First-principles data

[DD-PBE0 on HSE06 geometries] wurtzite GaN (P63mc), Ca on Ga's site next to Mn on Ga's site, charge -1, spin 2, about Cs symmetry, nucleus: Ga with 4 N at 1.94 to 1.95 Å, 3.14 Å from the atom with the most spin, mean of 2 alike (remark: the isotropic part lacks core polarization): ⁶⁹Ga isotropic hyperfine coupling = 14.4 MHz, anisotropic part (A∥ − a_iso)/2 of the ⁶⁹Ga hyperfine interaction = 0.88 MHz